First-principles data

We ran r2SCAN molecular dynamics on one impact of a neutral 8 eV He atom on bare W(100) (incident along the normal, on a line that passes 0.90 Å from W at the top and 1.31 Å from W 1.5 Å below the top, slab at 0 K, depths below the host's highest atom, negative above it) (remark: one trajectory, not a mean) and found that its kinetic energy of the slab (at 19.8 fs) is 0.31 eV, its kinetic energy of the slab (at 23.9 fs) is 0.35 eV, its kinetic energy of the slab (at 31.1 fs) is 0.35 eV, its kinetic energy of the slab (at 38.1 fs) is 0.32 eV, its kinetic energy of the slab (at 44.9 fs) is 0.28 eV and its kinetic energy of the slab (at 51.8 fs) is 0.24 eV. When one impact of a neutral 4 eV Xe atom on bare Pt(111) (incident at 45° from the normal, on a line that passes 0.97 Å from Pt at the top and 1.34 Å from Pt at the top, slab at 0 K, depths below the host's highest atom, negative above it) is calculated with r2SCAN molecular dynamics (remark: one trajectory, not a mean), the kinetic energy of the slab (at 1.3 fs) is 0.00 eV, the kinetic energy of the slab (at 27.2 fs) is 0.00 eV, the kinetic energy of the slab (at 53.6 fs) is 0.00 eV, the kinetic energy of the slab (at 80.1 fs) is 0.00 eV, the kinetic energy of the slab (at 107.2 fs) is 0.02 eV and the kinetic energy of the slab (at 136.8 fs) is 0.18 eV. We ran r2SCAN molecular dynamics on one impact of a neutral 35 eV Ar atom on (2×1)-reconstructed silicon (100) surface with one chlorine atom bonded to each dimer atom (incident along the normal, aimed at a point 0.1 Å from the highest atom, which is Cl, on a line that passes 0.10 Å from Cl 1.9 Å above the top and 0.67 Å from Si at the top, slab at 0 K, depths below the host's highest atom, negative above it) (remark: one trajectory, not a mean) and found that its kinetic energy of the slab (at 66 fs) is 19.73 eV, its kinetic energy of the slab (at 105.4 fs) is 10.19 eV, its kinetic energy of the slab (at 147.4 fs) is 6.86 eV, its kinetic energy of the slab (at 189.4 fs) is 10.10 eV, its kinetic energy of the slab (at 228.4 fs) is 10.10 eV and its kinetic energy of the slab (at 270.4 fs) is 8.13 eV.